According to rVV10, monoclinic C24H16 in P21 (at 4 GPa) (remark: doubtful) has a directionally averaged hole effective mass (harmonic mean) of 1.727 mₑ. According to PBEsol, Li2SrSe2 in P-3m1 has a directionally averaged hole effective mass (harmonic mean) of 0.501 mₑ, a G_Hill of 27.24 GPa, a Young's modulus (Voigt–Reuss–Hill average) of 66.42 GPa, an elastic stiffness coefficient c11 of 72.45 GPa and an elastic stiffness coefficient c12 of 19.06 GPa. According to WC, monoclinic Cd2 Hg1 Te4 Zn1 in Cm (+1.5% shear deformation between [001] and [010]) has a directionally averaged hole effective mass (harmonic mean) of 0.094 mₑ. According to r²SCAN+D3(BJ), monoclinic C16H11BrO in P21/c (at 2 GPa) has a directionally averaged hole effective mass (harmonic mean) of 3.022 mₑ.